Calculated properties

compound & case & functional & remark & result \\
\hline
thermal ALD of HfSi from the hafnium precursor Hf(N(CH3)2)4 and the co-reactant SiH3Cl on Si-terminated HfSi(210) (axes b < c < a) & doses: 10 Pa for 2 s then 100 Pa for 10 s, with 5 s purges & a mean-field microkinetic model on RPBE//rev-vdW-DF2 (worse than guessing on published processes) & this model missed its lab check; growth from the precursor alone may be false; the model has no sink for the precursor's carbon, so any that stays limits growth; saturation is unsure, as dense layers rebuild the surface; no growth of HfSi; that may be false, as this functional puts deposition too far uphill & net Hf growth per cycle (100 °C) 0.00 atoms/nm²; net Si growth per cycle (100 °C) 0.00 atoms/nm²; net Hf growth per cycle (200 °C) 0.00 atoms/nm²; net Si growth per cycle (200 °C) 0.00 atoms/nm²; net Hf growth per cycle (300 °C) 0.00 atoms/nm²; net Si growth per cycle (300 °C) 0.00 atoms/nm² \\
thermal ALD of HfN on Hf/N-terminated HfN(100) from HfF4, then (CH3)3CNH2 & doses: 10 Pa for 2 s then 100 Pa for 10 s, with 5 s purges & a mean-field microkinetic model on RPBE//rev-vdW-DF2 (worse than guessing on published processes) & this model missed its lab check; the model lacks some of a nitride's states, so a lack of growth may be false; no growth of HfN; that may be false, as this functional puts deposition too far uphill & net Hf growth per cycle (100 °C) 0.00 atoms/nm²; net N growth per cycle (100 °C) 0.00 atoms/nm²; net Hf growth per cycle (200 °C) 0.00 atoms/nm²; net N growth per cycle (200 °C) 0.00 atoms/nm²; net Hf growth per cycle (300 °C) 0.00 atoms/nm²; net N growth per cycle (300 °C) 0.00 atoms/nm² \\